Calculated properties

TiAuAl in F4̄3m by DD-r2SCANH -> theoretical minimum direct band gap 1.177 eV
AlNbO₄ in F4̄3m by QSGW -> theoretical minimum direct band gap 8.886 eV
Al5NAs4 in R3m by HSE06 hybrid DFT -> theoretical minimum direct band gap 0.533 eV, hole conductivity effective mass (directional harmonic mean) 0.271 m_0
ScGa₄AlN₆ in P3m1 by DFT (PBEsol) -> theoretical minimum direct band gap 2.031 eV